Computed values

P-6m2 WC(10-10) on P-3m1 Pr2O3(0001) by r2SCAN+rVV10 => d_min (film–substrate) 1.39 Å, dipole potential step across the interface 0.86 eV
Fm-3m YSb(100) on R-3c TeO3(12-32) by r2SCAN+rVV10 => d_min (film–substrate) 2.05 Å, dipole potential step across the interface -2.64 eV
ZnO(0001)–AuGa2 interface by r2SCAN with HSE06 band edges (remark: this method failed its lab check) => barrier height ΦBn -0.37 eV, barrier height ΦBp 2.86 eV
In0.1875Al0.6875Ga0.125N–Al0.1875Ga0.8125N heterointerface, (0001) orientation, at the in-plane lattice constant of GaN by HSE06+SOC (remark: this method failed a lab check: barrier for holes) => valence band discontinuity ΔEv (positive if higher in In0.1875Al0.6875Ga0.125N) -0.187 eV
amorphous Al0.7Ga0.3O1.5 on 4H-SiC by r2SCAN with hybrid band edges (remark: a learned potential made the glass) => valence-band offset ΔEv (barrier for holes) 2.939 eV
In0.6875Ga0.3125As0.6875Sb0.3125–CdSe heterointerface, (110) orientation, at the in-plane lattice constant of InAs by HSE06+SOC (remark: this method failed a lab check: barrier for electrons) => conduction band discontinuity ΔEc (positive if higher in CdSe) 0.110 eV
InGaP2(001)–NbCrN interface by r2SCAN with HSE06 band edges (remark: this method failed its lab check) => barrier height ΦBn 0.74 eV, barrier height ΦBp 0.99 eV
film of cubic TiC(100) on monoclinic AlNbO4(001) by r2SCAN+rVV10 => d_min (film–substrate) 2.09 Å, dipole potential step across the interface -0.14 eV